Simulation summary

Within hybrid DFT (HSE06), a Pb substitutional on Al (site 1 of 2) in Al3Ga2N5 (space group I-4m2) (1-in-15 replacement) (remark: doubtful: it includes the strain energy of another functional's geometry) is found to have an energy of substitution of 6.85 eV.

Within r2SCAN+rVV10, the (110) facet of CuNiScMg (space group F-43m) (8.8 Å thin film) is found to have a density of states N(E) averaged over approximately EF ± 0.2 eV of 0.643 states/eV per atom.

Within r2SCAN+SOC, a Cu substitutional on In (4-fold site) in In7Pt3 (space group Im-3m) (1-in-28 replacement) (remark: doubtful: it includes the strain energy of another functional's geometry) is found to have an energy of substitution of 1.41 eV.

A neutral vacant Zn site in Zn4ZrHf (space group F-43m) (supercell size: 24 atoms) was studied in hybrid DFT (HSE06), where its density of states N(E) averaged over approximately EF ± 0.4 eV equals 0.787 states/eV per atom.

Within DFT-PBEsol, Sr2Au3CuGa4 (space group C222) is found to have a density of states N(E) averaged over approximately EF ± 0.4 eV of 0.454 states/eV per atom.

CuPd2 (space group I4/mmm) was studied in PET-OMat-S (machine-learned potential), where its ΔHf equals -0.09 eV/atom.

Within hybrid DFT (HSE06), a neutral O interstitial in V6RhCu (space group Pm-3) (32-atom cell) is found to have a density of states N(E) averaged over approximately EF ± 0.4 eV of 0.683 states/eV per atom.

Within DFT-PBEsol, the (010) facet of Cd2MgTe3 (space group Cc) (6.9 Å thin film) is found to have an electron affinity χ of 3.55 eV.

Within HSE06+D3(BJ), a 2D sheet of Sn4TiS5Se5 (space group Cm) (2-layer stack) (remark: doubtful) is found to have an ionization potential (IP) of 6.44 eV.

Within r2SCAN+D3(BJ), a neutral vacant Se site (site 1 of 2) in La8GeSe4S3 (space group R-3m) (32-atom simulation cell, with respect to the elemental phases) is found to have a formation enthalpy of 4.82 eV.

Within DFT (LDA), the (11-20) facet of Be2LiNaAs2 (space group P-3m1) (3.8 Å thin film) (remark: doubtful: it includes the strain energy of another functional's geometry) is found to have a γ_surf of 0.65 J/m2.

Rh8IrRuV2 (space group C2/m) was studied in optPBE-vdW, where its ΔHf equals -0.26 eV/atom.

The (010) surface of BaC2 (space group C2/c) (9.4 Å film) was studied in DFT (r2SCAN), where its computed bandgap energy equals 2.30 eV.

Zn6PdNiRh4 (space group I4/mmm) was studied in vdW-DF-C09, where its computed bandgap energy equals 0.00 eV.

Within DFT-PBEsol, a Cd substitutional on Au in AlAuY (space group Pnma) (1-in-8 replacement) is found to have an energy of substitution of 1.39 eV.

Within DFT-PBEsol, the (001) surface of MoCo2 (space group Cmcm) (10.2 Å film) is found to have a net magnetic moment μ of 0.28 μB/atom.